DFT results

compound, space group, method, result
TiPd8Zn2, C2/m, r2SCAN, unscreened Drude plasma energy 3.10 eV; lowest principal unscreened plasma frequency 2.53 eV; negative of the ratio of the real to the imaginary part of the permittivity at 633 nm 0.30; solar absorptance αs (opaque) 34 %; luminous transmittance T_lum for a 10 nm thin film 15 %; energy width ΔE of the hyperbolic window 0.00 eV
SrAuSn, Pnma, r2SCAN, unscreened Drude plasma energy 2.41 eV; lowest principal unscreened plasma frequency 1.34 eV; energy of the lowest plasmon mode 11.65 eV; solar absorptance αs (opaque) 50 %; luminous transmittance T_lum for a 10 nm thin film 23 %; energy width ΔE of the hyperbolic window 0.00 eV
Pt2ZnAl2, P4/mbm, r2SCAN, unscreened Drude plasma energy 5.71 eV; lowest principal unscreened plasma frequency 5.02 eV; energy of the lowest plasmon mode 17.76 eV; negative of the ratio of the real to the imaginary part of the permittivity at 633 nm 0.30; solar absorptance αs (opaque) 36 %; luminous transmittance T_lum for a 10 nm thin film 21 %
MgPdPt6, P4/mmm, r2SCAN, unscreened Drude plasma energy 5.31 eV; lowest principal unscreened plasma frequency 4.87 eV; negative of the ratio of the real to the imaginary part of the permittivity at 633 nm 0.85; solar absorptance αs (opaque) 25 %; luminous transmittance T_lum for a 10 nm thin film 19 %; energy width ΔE of the hyperbolic window 0.00 eV
YZrCu2, P4/mmm, r2SCAN, unscreened Drude plasma energy 3.69 eV; lowest principal unscreened plasma frequency 2.74 eV; energy of the lowest plasmon mode 12.80 eV; negative of the ratio of the real to the imaginary part of the permittivity at 633 nm 0.09; solar absorptance αs (opaque) 44 %; luminous transmittance T_lum for a 10 nm thin film 36 %
TmMgGa, P-62m, r2SCAN, unscreened Drude plasma energy 1.81 eV; lowest principal unscreened plasma frequency 1.51 eV; energy of the lowest plasmon mode 13.47 eV; negative of the ratio of the real to the imaginary part of the permittivity at 633 nm 0.09; solar absorptance αs (opaque) 39 %; luminous transmittance T_lum for a 10 nm thin film 17 %
TiMo3Ga2C2, P3m1, r2SCAN, unscreened Drude plasma energy 4.11 eV; lowest principal unscreened plasma frequency 1.44 eV; energy of the lowest plasmon mode 21.23 eV; solar absorptance αs (opaque) 45 %; luminous transmittance T_lum for a 10 nm thin film 23 %; energy width ΔE of the hyperbolic window 0.16 eV
Sr2AgSn3, Fmmm, r2SCAN, unscreened Drude plasma energy 1.88 eV; lowest principal unscreened plasma frequency 1.37 eV; energy of the lowest plasmon mode 11.25 eV; solar absorptance αs (opaque) 54 %; luminous transmittance T_lum for a 10 nm thin film 23 %; energy width ΔE of the hyperbolic window 0.00 eV